When an O atom (neighbours Ga at 1.87 Å (which has 5 O), Zn at 1.97 Å (3 O), Zn at 2.04 Å (4 O), In at 2.40 Å (6 O); 2.4 Å from the defect) at an O vacancy (charge 0; the missing O was bonded to 1 Ga and 3 Zn; nearest metals Zn at 1.5 Å, Zn at 1.6 Å, Zn at 1.6 Å, Ga at 2.7 Å and In at 3.5 Å) in amorphous In-Ga-Zn-O (In:Ga:Zn = 1:2:1) is calculated with HSE06 on r2SCAN geometries (remark: such values missed their lab check; a learned potential made the glass), the quadrupole coupling C_Q of ¹⁷O is 2.86 MHz and the field-gradient asymmetry η is 0.30.
When an In atom (in C2H6In; bonded to 2 C, and to 2 F of the surface) of reacted InMe3 (split into C2H6In (on F) and CH3 (on Hf)) on monoclinic HfO2(-111) fluorinated to 18.3 F atoms/nm² (coverage 0.76 per nm²) is calculated with r2SCAN ΔSCF on r2SCAN+rVV10 geometries (remark: its lab check passed, but had no case like this; the surface is metastable, as it has a lower form; its calibration, in a metal, may not carry over; other products may be lower), the core-level In 3d5/2 binding energy (from the vacuum level of the adsorbate-free surface, calibrated to one measured line) is 452.13 eV.
When isolated Nb atom on defective free-standing ML 1T-PtS2 (one V_S, upper S sublayer) (where it lands from above, in a periodic sheet of 47 atoms) is calculated with HSE06+rVV10 on r2SCAN+rVV10 geometries, the highest filled level relative to the vacuum (on the atom's side) is -6.27 eV and the lowest empty level relative to the vacuum (on the atom's side) is -4.22 eV.
When the gas-phase reaction MoCpH(CO)3 + NH3 → MoH(NH2)(CO)3 + CpH is calculated with ωB97M-V//PBE0-D3(BJ) (remark: not checked against measurements; the saddle lies below the separated products; the barrier from the reactants' complex may be much higher), the activation enthalpy at 298 K (one step, from separated reactants) is 215.7 kJ/mol, the Gibbs energy of activation at 298 K and 1 bar (one step, from separated reactants) is 262 kJ/mol, the Gibbs energy of activation at 500 K and 1 bar (one step, from separated reactants) is 295 kJ/mol and the Gibbs energy of activation at 700 K and 1 bar (one step, from separated reactants) is 327 kJ/mol.
We ran LAK + Landauer transport on a symmetric Σ5 [001] tilt grain boundary on the (310) plane of CsCl-type RuAl containing W in place of Al (1.18 solute atoms per nm²) (remark: the same calculation in r2SCAN missed its lab check on pure metals' clean boundaries; the solute hardly binds there; the solute's site lies off the boundary plane; may not be converged) and found that its specific resistance added to the clean boundary's is 0.030 fΩ m², its specific resistance is 2.60 fΩ m², its mean electron reflection probability is 77.2 % and its Landauer conductance per area is 0.2970 ×10¹⁵ S/m².
We ran r2SCAN+rVV10 on MeOH adsorbed on chlorinated rutile TiO2(110), with 2.6 terminal Cl and 2.6 bridging Cl per nm² (coverage 0.87 per nm², intact) and found that its net Bader charge on the adsorbate is 0.07 e and its vacuum level shift on adsorption is -0.48 eV.
We ran r2SCAN ΔSCF on an O atom (of a hydroxyl; neighbours Zn at 2.08 Å (which has 4 O), In at 2.22 Å (6 O), In at 2.25 Å (6 O); H at 0.971 Å; 0.97 Å from the defect) at interstitial H (charge +1; as a hydroxyl; nearest metals In at 2.7 Å, Zn at 2.8 Å, In at 2.8 Å, In at 3.1 Å and In at 3.1 Å) in a-InGaZnO4 model prepared by cooling at 270 K/ps (remark: a learned potential made the glass; includes a lasting rearrangement of the glass; without the cell's charged background, about 0.2 eV higher per unit of positive charge) and found that its core-level O 1s binding-energy shift (relative to its element's mean in the defect-free film) is 1.48 eV.
When CH2OH* → HCHO* + H* on the Sc/Si-terminated ScSi(010) surface (lattice constants c < a < b) is calculated with optB88-vdW//rev-vdW-DF2 (remark: not checked against measurements), the reaction energy (each species adsorbed separately) is -0.82 eV.
When the gas-phase dissociative ionization e⁻ + GeMeI3 → GeI3 + CH3⁺ + 2 e⁻ is calculated with CCSD(T)//ωB97X-D3(BJ) (remark: not checked against measurements), the thermochemical threshold energy at 0 K is 12.82 eV.
We ran rev-vdW-DF2 on the Langmuir–Hinshelwood step Zn(C2H5)2Cl* + RuCl3* → Ru(C2H5)Cl3* + Zn(C2H5)Cl* on Ru(0001) (remark: this method missed its lab check; only an estimate, as no saddle converged; a reactant or product has no intact minimum) and found that its activation barrier from the separately adsorbed reactants is 0.12 eV.
When wurtzite GaN with 12.5% Ca and 12.5% Ti on the cation sublattice (stress-free, one quasi-random Ga36Ca6Ti6N48 cell) is calculated with r2SCAN+rVV10, the volume per cation site is 24.21 Å³, the c/a ratio is 1.594 and the mean internal parameter u is 0.3823.
When SiH3SiH2SiH2* → SiH3SiH2* + SiH2* on Ni-terminated δ-Ni2Si(100) (b < a < c) is calculated with harmonic transition-state theory on optB88-vdW//rev-vdW-DF2 (remark: the same calculation in rev-vdW-DF2 missed its lab check on barriers; a bond is so stretched that an adsorbate may be little more than its pieces; only an estimate, as no saddle converged), the log10 of the backward rate constant in s⁻¹ (300 °C, per site at unit coverages) is 5.4.
We ran scalar-relativistic LDA on a two-atom system of uncharged H and Ca in free space (lowest electronic state found, head-on collision, by centre-of-mass energy) (remark: not checked against measurements) and found that its distance of closest approach (at 1 eV) is 1.275 Å, its distance of closest approach (at 3 eV) is 1.153 Å, its distance of closest approach (at 10 eV) is 0.917 Å, its distance of closest approach (at 30 eV) is 0.669 Å, its distance of closest approach (at 100 eV) is 0.4424 Å and its distance of closest approach (at 300 eV) is 0.2716 Å.
When the aqueous cleavage of the Si-O bond of Si(OSiH3)(OH)2-OSiH3 (a cluster model of SiO2) by HF with H3PO4 (3 further explicit waters, etchant at 1 mol/L, its parts already together, associative path) is calculated with LC-ωPBE-D3(BJ)/SMD//B3LYP-D4 (remark: this method missed its lab check), the Gibbs energy of the reactant complex relative to the separated reactants (25 °C) is 27.2 kJ/mol, the Gibbs energy of the first transition state relative to the separated reactants (Si-F forms and H transfer, 25 °C) is 63.0 kJ/mol, the Gibbs energy of the first intermediate relative to the separated reactants (adduct, 25 °C) is 47.4 kJ/mol, the Gibbs energy of the second intermediate relative to the separated reactants (adduct, 25 °C) is 42.6 kJ/mol, the Gibbs energy of the third transition state relative to the separated reactants (Si-O breaks, 25 °C) is 50.7 kJ/mol and the Gibbs energy of the product complex relative to the separated reactants (25 °C) is 29.6 kJ/mol.
We ran HISS on an O vacancy near the interface of Al2O3 on Al0.25Ga0.75N(0001) (1.1 Å into the amorphous Al2O3 from interface 1, the Ga face, (0001), of Al0.25Ga0.75N against Al2O3, total charge +1, reaction: H in the O vacancy → the vacancy + H on a nearby anion) (remark: one path at one site in one model; no saddle lies above both ends; not checked against measurements) and found that its forward barrier is 2.44 eV.
When the •C≡Si3 defect near the SiO2/4H-SiC(11-20) interface (0.8 Å into the 4H-SiC from interface 1, total charge 0, reaction: C• + H2 → C-H + H) is calculated with HISS + transition-state theory with a kT/h prefactor (remark: one path at one site in one model; the same calculation in HSE06 missed its lab check), the log10 of the zero-point-corrected forward rate per second (at 125 °C) is 8.8, the log10 of the zero-point-corrected forward rate per second (at 400 °C) is 10.7, the log10 of the zero-point-corrected reverse rate per second (at 125 °C) is 6.5 and the log10 of the zero-point-corrected reverse rate per second (at 400 °C) is 9.4.